Computed values

compound, space group, theory, electron effective mass [m_e]
monoclinic VPS4, C2/m, r2SCAN+rVV10, 7.30